| crystal | space group | case | method | remark | result |
|---|---|---|---|---|---|
| platinum | Fm-3m | substitutional Pd solute on the Pt site at a coherent (111) twin boundary | r2SCAN | - | Bader charge of Pd (on the site nearest the fault plane) 0.16 e; distance from Pd to its nearest atom (on the site nearest the fault plane) 2.787 Å; Bader charge of Pd (far from the fault) 0.17 e; distance from Pd to its nearest atom (far from the fault) 2.784 Å; relaxation volume (far from the fault) -0.5 Å³ |
| M-phase (P21/c) Hf0.5Zr0.5O2 (111) film with 6 layers of metal ions and vacuum on both sides | - | plane-by-plane Hf/Zr ordering, uncovered surfaces | r2SCAN+rVV10 | not checked against measurements | mean cation Bader charge in cation layer 1 (counted from the surface, mean of both faces) 2.63 e; mean cation Bader charge in cation layer 2 (counted from the surface, mean of both faces) 2.66 e; mean cation Bader charge in cation layer 3 (counted from the surface, mean of both faces) 2.66 e |
| P replacing Al at the coincidence heterointerface of RuAl(110) and the Ti-terminated (111) face of TiN | - | substitution at the most open Al site, coverage one solute per 1.64 nm², 13 and 21 surface cells matched, relative rotation 11.3°, TiN strained 1.7% and -1.2% | r2SCAN | not checked against measurements; an idealized interface, with no sites tried inside the TiN | segregation energy from a substitutional site in bulk RuAl (negative if bound) -0.05 eV |
| low-density amorphous InGaZnO4 (5.24 g/cm³) | - | O atom (bonded to 2 In and 1 Ga at 1.87 to 2.15 Å), melt-quench model no. 6, without defects | LAK on r2SCAN geometries | such values missed their lab check; a learned potential made the glass | quadrupole coupling C_Q of ¹⁷O 3.96 MHz |
| Si(110) with a monolayer of H (one on each outermost Si atom) | - | etch step (*Si)(*SiH)2SiH + H2O(g) → (*SiH)2SiH(OH) + *SiH (H2O breaking the Si-Si back bond), cell area 1.25 nm² | transition-state theory on HSE06-D3(BJ)//r2SCAN+rVV10 | r2SCAN+rVV10 missed its lab check on barriers | log10 of the rate of crossing the barrier in s⁻¹ (from the gas at 1 Torr, per free site, 25 °C) -20.9; log10 of the rate of crossing the barrier in s⁻¹ (from the gas at 1 Torr, per free site, 250 °C) -10.8; log10 of the rate of crossing the barrier in s⁻¹ (from the gas at 1 Torr, per free site, 600 °C) -5.4; log10 of the rate constant of crossing the barrier in s⁻¹ (from the adsorbed state, 25 °C) -14.7 |
| Ca-doped tetragonal (P42/nmc) HfO2 with Ca on 6.25% of cation sites and compensating vacancies on 3.12% of O sites | - | σ = 0, single SQS configuration, Hf30Ca2O62 | r2SCAN | not checked against measurements; the tetragonal cell is distorted, and is tetragonal only on average | mean optical permittivity 4.60 |
| one Cu atom on suspended single-layer 1H-MoS2 with two vertically aligned S vacancies, one per face | - | landing site, 79 atoms in the sheet supercell | r2SCAN+rVV10 | - | highest filled level relative to the vacuum (on the atom's side) -5.15 eV; lowest empty level relative to the vacuum (on the atom's side) -4.62 eV |
| pseudomorphic Ru on bare WC(0001), ending in W | - | - | r2SCAN+rVV10 | - | biaxial misfit strain (positive if stretched) (against its own hcp (0001)) 7.8 % |
| 4H-SiC | P63mc | Cl on C's site next to interstitial H, 4H polytype, charge +1, spin 1/2, on the quasi-cubic site of C, about C1 symmetry, nucleus: Si with 3 C at 1.83 Å, 1 Cl at 2.51 Å and 2 Si at 2.61 to 2.62 Å, with the most spin | DD-PBE0 on HSE06 geometries | - | net spin on the atom (in its Voronoi cell) 0.330 electrons |
| single oxygen solute atom on a substitutional site 2.3 Å below the (10-11) surface of ruthenium | - | O does not stay on-site when relaxed | RPBE on rescaled rev-vdW-DF2 geometries | the same calculation in rev-vdW-DF2 missed its lab check on pure metals; metastable, as the impurity lies over 1 eV lower away from the site | substitution energy (O taken from gaseous H2O minus H2, Ru returned to solid Ru) 4.11 eV; segregation energy (from the like site 4.4 Å deep, negative if this site is favored) 0.04 eV |
| PO* ⟶ O* + P* dissociation on the Si-terminated (111) facet of TiSi2 (C54 phase) | - | - | harmonic transition-state theory on rev-vdW-DF2 | this method missed its lab check on barriers | log10 of the forward rate constant in s⁻¹ (200 °C) 11.3; log10 of the forward rate constant in s⁻¹ (300 °C) 11.6; log10 of the forward rate constant in s⁻¹ (400 °C) 11.8; log10 of the backward rate constant in s⁻¹ (300 °C, per site at unit coverages) 3.1 |
| hafnium metal | P63/mmc | O bound to a monovacancy, vacancy creation plus O insertion from an O2 gas reservoir, O–Hf coordination number 5 | PBEsol on rescaled r2SCAN geometries | not checked against measurements; a site further from the vacancy may bind it more | solution energy (without zero-point energy) -3.38 eV; solution energy (with zero-point energy from r2SCAN) -3.35 eV |
| phosphosilicate glass (P/Si molar ratio 0.125, simulated as Si32P4O74) | - | reaction Si-O + H2 → Si-H + H-O of one molecule with one Si-O bond, at a typical Si–O–Si linkage of 148°, breaking bond 1.62 Å, target Si bonded to 4 O, leaving O to 2 Si | rev-vdW-DF2 on r2SCAN+rVV10 geometries | not checked against measurements; the glass is a bond-switching model | energy of the molecule beside the bond before it reacts (relative to the free gas and the empty glass) 0.12 eV |
| gas-phase DEA pathway from CH2FCH2 to the fragment anion CH2⁻ and its neutral counterpart CH2F | - | parent molecule: 2-fluoroethyl radical | ωB97M-V//ωB97X-D3(BJ) | not checked against measurements | thermochemical threshold energy at 0 K 3.65 eV |
| reactant complex (RC) for the addition reaction MoOCl4 + BH3 → MoH(BH2O)Cl4 in the gas phase | - | spin multiplicity 1 | PBE0-D3(BJ)//ωB97X-D3(BJ) | not checked against measurements | enthalpy at 298 K relative to the separated reactants -51.7 kJ/mol |
| Ca in place of Hf paired with a vacancy of O at the 180° domain wall on (010) in polar orthorhombic (Pca21) Hf0.5Zr0.5O2 | - | with the tetragonal pattern reversed and the polar layers in register, which is locally Pbca, cations ordered in planes that alternate along c, charge 0, defect at (0, 0, 0) and (0.25, -0.25, 0.25) of the non-polar parent's cell, 3-fold O site, one defect per 53 Å² of wall | r2SCAN on r2SCAN+rVV10 geometries | not checked against measurements | binding energy to the wall (positive if they attract) 0.090 eV; size of its energy difference between the two domains 0.000 eV |
| P-for-S substitution in a suspended 2H Janus MoSSe monolayer | - | - | dielectric-dependent range-separated hybrid r2SCAN | such values missed their lab check | transition level above valence band (0/-1) 1.14 eV; transition level below conduction band (0/-1) 1.45 eV; transition level relative to the vacuum level (0/-1) -5.20 eV |
| Si vacancy near the interface of SiO2 on 4H-SiC(11-20) | - | 2.3 Å on the 4H-SiC side of interface 1 | r2SCAN | one site in one model; shallow levels aren't counted; the defect moves or rebonds away from this site; a broken-symmetry spin state | stable charge with the Fermi level at the VBM of 4H-SiC 2 e; stable charge with the Fermi level at the CBM of 4H-SiC -2 e |
| gas-phase reaction AlEt2Cl → AlHEtCl + C2H4 | - | - | transition-state theory on r2SCAN-D4//PBE0-D3(BJ) | not checked against measurements; the saddle lies below the separated products | log10 of the high-pressure rate constant in s⁻¹ (200 °C) -0.9; log10 of the high-pressure rate constant in s⁻¹ (300 °C) 1.5; log10 of the high-pressure rate constant in s⁻¹ (400 °C) 3.3 |
| the gas-phase dissociative ionization e⁻ + CoS → Co + S⁺ + 2 e⁻ | - | - | r2SCAN-D4//ωB97X-D3(BJ) | not checked against measurements; the double hybrid and the other functionals disagree | thermochemical threshold energy at 0 K 14.32 eV |
| clean α-Al2O3(0001) surface | - | C atom (in CH3; bonded to 3 H, and to Al of the surface) of reacted SiMe3(OMe) (split into C3H9OSi (on Al and O) and CH3 (on Al)), adsorption density 0.73 nm⁻² | PBEsol ΔSCF on r2SCAN+rVV10 geometries | its lab check passed, but had no case like this; other products may be lower | core-level C 1s binding energy (from the vacuum level of the adsorbate-free surface, calibrated to one measured line) 288.21 eV |
| zinc-blende Si0.5Ge0.5 | - | interstitial fluorine atom, an ordered alloy, charge 0, spin 1/2, about Cs symmetry, nucleus: Si with 4 Ge at 2.38 to 2.40 Å, 5.51 Å from the atom with the most spin | HSE06 | this charge is never the stable one; the isotropic part lacks core polarization | principal ²⁹Si hyperfine value (smallest in size) -32.1 MHz; principal ²⁹Si hyperfine value (middle in size) -32.3 MHz; principal ²⁹Si hyperfine value (largest in size) -39.9 MHz |
| magnesium aluminium oxide spinel | - | interstitial boron atom | r2SCAN with HSE06 band edges | a lower state may be missing; a charge may not be stable; a further charge may be stable | lowest stable charge -2 e |
| β-Si3N4(10-10) with 4.5 NH2 and 4.5 NH per nm² | - | surface N atom (bonded to 2 H and Si; accepting an H bond from N, donating an H bond to N; level with the surface's top heavy atom; one of 6 alike) | HSE06 ΔSCF on r2SCAN+rVV10 geometries | its lab check passed, but had no case like this | core-level N 1s binding energy (from the vacuum level, calibrated to one measured line) 402.47 eV; core-level N 1s binding-energy shift (relative to the substrate's own line) 1.07 eV |